Simulation summary

[HSE06] SiO₂ layer on the 4H-SiC(11-20) surface, C atom (bonded to 1 C at 1.51 Å and 3 Si at 1.96 to 1.99 Å; 1.6 Å from the defect's centre; 5.5 Å into the 4H-SiC from the interface) at a Si vacancy (charge +2; 6.8 Å into the 4H-SiC from the interface) in a stack (remark: one small model of the interface; atoms move off their sites): q_C (IAO, ground state) = -0.71 e
[HSE06] a-Al₂O₃/a-InGaZnO₄ stack, added C atom (bonded to 3 O at 1.23 to 1.32 Å; 3.3 Å into the amorphous InGaZnO4 from the interface) at C on O's site with added H (charge +7; 4.6 Å into the amorphous InGaZnO4 from the interface) in a stack (remark: one small model of the interface; includes a wider rearrangement of the stack; an unsure alignment; atoms move off their sites): q_C (IAO, ground state) = 0.72 e